compound & system & functional & mean density of states in a window of roughly ±0.4 eV centred on EF [states/eV per atom] \\
\hline
L12 Al₃Ti & titanium-site niobium (Nb(Ti)), 1 out of 8 & DFT-LDA & 0.568 \\